Computed values

[r²SCAN] orthorhombic barium aluminate in #19: computed band gap = 4.69 eV; vs experimental value: BaAl2O4 (P63): band gap = 5.8 eV (approximate)
[r²SCAN] monoclinic BaCa3Mg8N8 in #12: formation energy = -0.88 eV per atom
[r²SCAN] triclinic Cs3Cu6Ti2ReTe4Se8 in #1: formation energy = -0.73 eV per atom
[r²SCAN] cubic NaLaRuH6 in #216: formation energy = -0.60 eV per atom
[r²SCAN] type-I clathrate Ge in Pm-3n, (100) surface (remark: may be polar): surface energy = 0.97 J/m²; vs experimental value: Ge (Fd-3m): surface energy = 1.06 J/m² ({111} implied)
[GGA-PBEsol] tetragonal RbLiGaSbTeO8 in #81: magnetic moment = 0.00 μB per atom
[r2SCAN+rVV10] monoclinic Li8PbCd4Sn3Te16 in #6: shear modulus = 10 GPa, Young's modulus = 27 GPa
[the study of a defect (r2SCAN, against HSE06's band edges)] Sr2Al2S5 in C2/c, Fe on Al's site: defect's formation energy in mid-gap, under the growth that favours it = 0.14 eV
[HSE] MoSi2-type FeAl2: computed band gap = 0.00 eV
[r2SCAN+U] monoclinic Cu2Ti5O12 in #14: shear modulus = 91 GPa, Young's modulus = 238 GPa
[r2SCAN+rVV10] cubic LiCoC4O4 in #215: bulk modulus = 34 GPa
[r²SCAN] monoclinic tungsten pentoxide in #15, (20-1) face: work function = 5.60 eV